Calculated properties

hybrid DFT (HSE06) predicts that Sc₆TeO₁₂ (R3̄) has a volume of 11.3 Å³/atom.

PBEsol+DMFT at 600 K with no U on the anions gives FeO (C2/c) a photon energy at which an insulator's absorption reaches 5 per μm by DMFT of 3.3 eV, an absorption coefficient at 633 nm by DMFT of 0.3 per μm, a reflectance at 633 nm by DMFT of 14 %, a gap of the paramagnet in DMFT's optics of 1.2 eV and a solar absorptance of an insulator's 200 nm film by DMFT of 11 %.

a learned potential, harmonic, on a structure that the potential relaxed and DFT didn't predicts that ZrTa₂C₂ (R3̄m) has a lowest optical phonon at Γ (negative if imaginary) by a learned potential of 101 cm⁻¹, a highest phonon at Γ without the LO shift by a learned potential of 626 cm⁻¹, a lowest phonon among the waves that double the cell (negative if imaginary) by a learned potential of 62 cm⁻¹, a most imaginary phonon (negative, or 0 if there is none) by a learned potential of 0 cm⁻¹, a top of the phonon spectrum by a learned potential of 677 cm⁻¹ and a mean phonon frequency by a learned potential of 354 cm⁻¹.

HSE06+D3 gives Li₃P (P6₃/mmc) a formation energy of -0.87 eV/atom.